PBE0-D3(BJ)/SMD//B3LYP-D4 gives F⁻-induced Si–O bond scission of Si(OH)3-OH in water (4 additional explicit water molecules, 1 M etchant, associative mechanism) (remark: this method missed its lab check; the change with temperature is unreliable) a lg(k/s⁻¹) per bond from Eyring theory at 80 °C and c(etchant) = 1 mol/L of 1.0.
LC-ωPBE-D3(BJ)/SMD//B3LYP-D4 predicts that the attack of OH⁻, accompanied by N(CH3)4⁺, that cleaves the Ge–Si bond of GeH(SiH3)2-SiH3 (a molecular model of SiGe) in water (adduct-free direct pathway, 1 M etchant as a preformed complex, 3 added explicit waters) (remark: this method missed its lab check; the change with temperature is unreliable; ωB97M-V's barriers for Ge and SiGe are far above those from measured etch rates) has a base-10 logarithm of the per-bond Eyring rate in s⁻¹ at 80 °C and a pre-associated etchant concentration of 1 mol L⁻¹ of -7.6.
DLPNO-CCSD(T)/CBS//B3LYP-D4 plus ωB97M-V/SMD solvation predicts that the aqueous cleavage of the Si-O bond of SiF3-OSiH3 (a cluster model of SiO2) by NH2OH (by its O) (3 further explicit waters, etchant at 1 mol/L, associative path) (remark: this method missed its lab check; the change with temperature is unreliable) has a lg(k/s⁻¹) per bond from Eyring theory at 80 °C and c(etchant) = 1 mol/L of 4.9.
PBE0-D3(BJ)/SMD//B3LYP-D4 gives Al–O bond cleavage by HF in the aluminum silicate cluster model Al(OH)2(H2O)-OSi(OH)3 in aqueous solution (3 extra explicit H2O, [etchant] = 1 M, incoming ligand coordinates to the metal first) (remark: this method missed its lab check; the change with temperature is unreliable; the metal has fewer neighbors than in many solids, so may react far more easily than its film; the metal may hold too few waters; ωB97M-V's barriers on metals are below measured ones; forms with a further bridge, which can be much lower, were left out) a lg(k/s⁻¹) per bond from Eyring theory at 80 °C and c(etchant) = 1 mol/L of 6.5.